the third intermediate in the aqueous cleavage of the Ge-O bond of Ge(OH)F2-OSiH3 (a cluster model of SiGe's oxide) by H2O2 (keeping its O-O bond), 3 further explicit waters, etchant at 1 mol/L, associative path; at this point: adduct by ωB97M-V/SMD//B3LYP-D4 → Ge–O(leaving group) Wiberg bond index 0.60, partial charge on the central Ge from IAO population analysis 1.77 e, IAO charge q(O) of the leaving atom -0.99 e
second transition state in the aqueous cleavage of the Ge-O bond of GeF3-OSi(OH)3 (a cluster model of a silicate of Ge) by H2O2 (keeping its O-O bond), 3 further explicit waters, etchant at 1 mol/L, associative path; at this point: Ge-O forms by ωB97M-V/SMD//B3LYP-D4 → Ge–O(leaving group) Wiberg bond index 0.71, partial charge on the central Ge from IAO population analysis 1.89 e, IAO charge q(O) of the leaving atom -0.98 e, WBI(Ge–O, forming) 0.05
first intermediate in the aqueous cleavage of the Ge-O bond of Ge(OH)F2-OSiH3 (a cluster model of SiGe's oxide) by water, 3 further explicit waters, in pure water, associative path; at this point: adduct by ωB97M-V/SMD//B3LYP-D4 → Ge–O(leaving group) Wiberg bond index 0.71, partial charge on the central Ge from IAO population analysis 1.83 e, IAO charge q(O) of the leaving atom -0.99 e
first transition state in the aqueous cleavage of the Ge-O bond of Ge(OH)3-OSiH3 (a cluster model of SiGe's oxide) by water, 6 further explicit waters, in pure water, associative path; at this point: Ge-O forms by ωB97M-V/SMD//B3LYP-D4 → Ge–O(leaving group) Wiberg bond index 0.69, partial charge on the central Ge from IAO population analysis 1.75 e, IAO charge q(O) of the leaving atom -0.99 e, WBI(Ge–O, forming) 0.17
second transition state in the aqueous cleavage of the Ge-O bond of Ge(OH)3-OSiH3 (a cluster model of SiGe's oxide) by F⁻, 1 further explicit water, etchant at 1 mol/L, associative path; at this point: Ge-O breaks by ωB97M-V/SMD//B3LYP-D4 → Ge–O(leaving group) Wiberg bond index 0.08, partial charge on the central Ge from IAO population analysis 1.82 e, IAO charge q(O) of the leaving atom -1.08 e
second intermediate in the aqueous cleavage of the Ge-O bond of GeF3-OSi(OH)3 (a cluster model of a silicate of Ge) by water, 3 further explicit waters, in pure water, associative path; at this point: adduct by ωB97M-V/SMD//B3LYP-D4 → Ge–O(leaving group) Wiberg bond index 0.62, partial charge on the central Ge from IAO population analysis 1.84 e, IAO charge q(O) of the leaving atom -1.00 e